[BEEF-vdW] In2AlNAs2 (#164): volume per atom = 18.8 A^3/atom
[r2SCAN] NbSn4S8Se2 (P3m1): density of states within about 0.4 eV of the Fermi energy = 0.156 states/eV per atom
[PET-MAD-S 1.6 (machine-learned potential)] LiAg2TaSe4 (#82): bulk elastic modulus = 38 GPa
[PET-MAD-S 1.6 (machine-learned potential)] CaAlCl6 (#225): longitudinal wave speed cL in a polycrystal = 5.324 km/s, transverse wave speed cT in a polycrystalline solid = 3.000 km/s, θD from elastic constants = 313.0 K
[PBEsol] wolframite-type manganese molybdate, -2.25% biaxial (001) strain at constant perpendicular cell length: calculated band gap Eg = 0.00 eV
[r2SCAN] Zn3Mn3Se2Te4 (#156): net magnetic moment μ = 1.25 μB per atom
[HSE06] LiCoSi2O6 (R3) (remark: doubtful): calculated band gap Eg = 5.02 eV
[SevenNet-l3i5 (machine-learned potential)] Ir2Ag3 (#166): bulk elastic modulus = 152 GPa